{"compound": "diffusion of the pair of substitutional Mn and a vacancy on Ni sites along the Σ3 (111)[1-10] symmetric tilt grain boundary in CsCl-type NiAl", "method": "RPBE", "remark": "not checked against measurements", "segregation energy referenced to the identical defect in bulk NiAl (negative values favor segregation) [eV]": -0.38}